crystal & symmetry & system & theory & result \\
\hline
intermetallic Fe$_{2}$IrGa & Fm-3m & using the Fe$_{2}$CoGa cell parameters & PBEsol & calculated bandgap 0.00 eV \\
SbFeSe3 & R3c & - & PBEsol & V/N 22.1 Å^3/atom \\
ordered In$_{0.75}$Al$_{0.25}$N & R3m & biaxial ε$_{∥}$ = +0.8%, (0001) plane & GFN1-xTB (tight binding) & V/N 16.2 Å^3/atom \\
intermetallic Fe$_{3}$Ni$_{5}$Zn$_{2}$ & P4/mmm & biaxial ε$_{∥}$ = +0.75%, (001) plane & PET-OMat-S (machine-learned potential) & strain energy E$_{s}$ 0.623 meV atom⁻¹; mean in-plane normal stress in the tension-positive convention 1.143 GPa \\